First-principles data

Compound & Case & Method & Remark & r(O-Si) [Å] & r(O_surf–Sb_ads) [Å] \\
\hline
α-cristobalite SiO2(101) with 4.9 single silanols per nm² & surface O atom (bonded to Si, and to Sb of the adsorbate; 0.3 Å below the adsorbate-free surface's top heavy atom) beside the adsorbed product of the step O-Sb(OEt)2* + H2S → O-Sb(OEt)(SH)* + EtOH (earlier: Sb(OEt)3 binds at O-H and loses OEt as EtOH), coverage 0.61 per nm² & r²SCAN+rVV10 & the product may have lower forms & 1.61 & 1.95 \\